BaAg2Al2 (space group P4/nmm, #129) by r2SCAN meta-GGA -> average DOS within approximately ±0.2 eV of the Fermi level 0.628 states/eV per atom
ScRhAs (space group Pnma, #62), (001) surface plane, 3.7 Å film by DFT (PBEsol) -> average DOS within approximately ±0.2 eV of the Fermi level 0.548 states/eV per atom
Mg2NiSi (space group P63/mmc, #194), (11-20) surface plane, 4.1 Å film by DFT-LDA -> average DOS within approximately ±0.2 eV of the Fermi level 0.506 states/eV per atom
Au4Ag3Al (space group P4/mmm), (110) surface, 10.5 Å film by r2SCAN meta-GGA (remark: doubtful) -> average DOS within approximately ±0.2 eV of the Fermi level 0.299 states/eV per atom
Y2Co2Zn (space group Immm) by DFT (PBEsol) -> average DOS within approximately ±0.2 eV of the Fermi level 0.724 states/eV per atom, VRH shear modulus G 39.18 GPa, Young's modulus E in the Hill approximation 104.0 GPa, Hill-averaged Poisson ratio 0.328, longitudinal sound velocity v_l (polycrystalline) 4.723 km s⁻¹, transverse sound velocity v_t of the polycrystalline aggregate 2.392 km s⁻¹
TiVMoCo (space group F-43m, #216), (110) surface plane, 8.4 Å film by r2SCAN meta-GGA -> average DOS within approximately ±0.2 eV of the Fermi level 0.839 states/eV per atom
Zr2MoGe2 (space group P4/mbm, #127), (100) surface plane, 10.2 Å film by HSE06 hybrid DFT -> average DOS within approximately ±0.2 eV of the Fermi level 0.652 states/eV per atom
VCr5 (space group Cmmm) by vdW-DF3-opt1 -> average DOS within approximately ±0.2 eV of the Fermi level 0.568 states/eV per atom
Ti2NbZn (space group I4/mmm), (100) surface, 3.9 Å film by LDA (VWN) -> average DOS within approximately ±0.2 eV of the Fermi level 1.367 states/eV per atom
CaZn2Si2 (space group I4/mmm), (100) surface, 4.2 Å film by r²SCAN+D3(BJ)-ATM (remark: doubtful) -> average DOS within approximately ±0.2 eV of the Fermi level 0.396 states/eV per atom
Ca2PtAu (space group P21/m, #11), (100) surface plane, 10.8 Å film by optB88-vdW (remark: doubtful) -> average DOS within approximately ±0.2 eV of the Fermi level 0.378 states/eV per atom
Rh8Ni (space group I4/mmm), (001) surface, 7.5 Å film by vdW-DF3-opt2 -> average DOS within approximately ±0.2 eV of the Fermi level 1.939 states/eV per atom
L12 Pu3Ga, (111) surface plane, 5.1 Å film by EV93 (remark: not the ground state) -> average DOS within approximately ±0.2 eV of the Fermi level 3.381 states/eV per atom, DOS spin polarization near E_F 84.44 %, highest spin moment of any atom 5.800 Bohr magnetons
SrMg2PtGa (space group I4mm), (100) surface, 6.6 Å film by r2SCAN meta-GGA (remark: doubtful) -> average DOS within approximately ±0.2 eV of the Fermi level 0.525 states/eV per atom
CaLaSi2, thin film exposing the (001) face, about 13 Å thick (on the ordered crystal's own axes) by WC -> average DOS within approximately ±0.2 eV of the Fermi level 0.482 states/eV per atom
VCu2 (space group P6/mmm, #191), (10-10) surface plane, 14.3 Å film by r²SCAN+rVV10 -> average DOS within approximately ±0.2 eV of the Fermi level 0.766 states/eV per atom
NiCu5 (space group Amm2, #38), (010) surface plane, 6.3 Å film by HSE06 hybrid DFT -> average DOS within approximately ±0.2 eV of the Fermi level 0.255 states/eV per atom
Ti3WRu4 (space group R-3m, #166), (11-20) surface plane, 4.3 Å film by DFT (PBEsol) -> average DOS within approximately ±0.2 eV of the Fermi level 0.835 states/eV per atom
Sr2TaO4 (space group I4/mmm, #139), (100) surface plane, 4.0 Å film by r2SCAN meta-GGA -> average DOS within approximately ±0.2 eV of the Fermi level 0.444 states/eV per atom
ScIrGa (space group Pnma, #62), (100) surface plane, 12.6 Å film by DFT (PBEsol) -> average DOS within approximately ±0.2 eV of the Fermi level 0.625 states/eV per atom
Rh3Cu (space group P-6m2) by HSE06 hybrid DFT -> average DOS within approximately ±0.2 eV of the Fermi level 0.923 states/eV per atom, Fermi velocity averaged over the Fermi surface 4.623 10⁵ m/s
MnFe7 (space group I4/mmm), (100) surface, 7.9 Å film by HISS -> average DOS within approximately ±0.2 eV of the Fermi level 0.266 states/eV per atom, DOS spin polarization near E_F -0.06 %, highest spin moment of any atom 4.050 Bohr magnetons
BaPd2Ga (space group Pmmn), (100) surface, 8.7 Å film by r2SCAN meta-GGA -> average DOS within approximately ±0.2 eV of the Fermi level 0.391 states/eV per atom
BaYPt2P2 (space group P-3m1, #164), (11-20) surface plane, 10.3 Å film by r2SCAN meta-GGA -> average DOS within approximately ±0.2 eV of the Fermi level 0.467 states/eV per atom
InGe6Te8 (space group R-3, #148), two-dimensional structure, 2 layers by DFT-LDA -> average DOS within approximately ±0.2 eV of the Fermi level 0.541 states/eV per atom
Mg3Pt2PdGa3 (space group P-62m), (10-10) surface, 6.0 Å film by r²SCAN+D3(BJ)-ATM (remark: doubtful) -> average DOS within approximately ±0.2 eV of the Fermi level 0.533 states/eV per atom
WPt3 (space group Pmmn), (001) surface, 9.7 Å film by AM05 -> average DOS within approximately ±0.2 eV of the Fermi level 0.690 states/eV per atom
Ti3CuZn2 (space group P4/mmm), (110) surface, 5.9 Å film by DFT (PBEsol) -> average DOS within approximately ±0.2 eV of the Fermi level 1.304 states/eV per atom
MoAl (space group P4/nmm, #129), (100) surface plane, 4.8 Å film by r²SCAN+SOC -> average DOS within approximately ±0.2 eV of the Fermi level 0.800 states/eV per atom
Hf4Se (space group I-42d, #122) by HSE06 hybrid DFT -> average DOS within approximately ±0.2 eV of the Fermi level 0.179 states/eV per atom
Ta2Nb2CN (space group P3m1, #156), (11-20) surface plane, 6.2 Å film by HSE06 hybrid DFT -> average DOS within approximately ±0.2 eV of the Fermi level 0.493 states/eV per atom
Zr4GeC2As, (11-20) film, about 8 Å thick by r2SCAN meta-GGA -> average DOS within approximately ±0.2 eV of the Fermi level 0.364 states/eV per atom